Task: estimate the r2SCAN+rVV10 result for the reaction Hf(NMe2)4 → Hf(NMe2)3* + NMe2* (Hf(NMe2)4 = tetrakis(dimethylamido)hafnium) at a full inhibitor layer of (3-aminopropyl)triethoxysilane (bound by APTES → SiC7H18NO2* + C2H5O*; 1.3 per nm²) on clean W(110) (supercell area of 1.48 nm²) (remark: an unconfirmed saddle; the reference layer relaxed to a lower form).
Answer: Bader charge of the reacting W atom at the transition state 0.34 e, Bader charge of the reacting Hf atom at the transition state 2.31 e and Bader charge of the reacting N atom at the transition state -1.16 e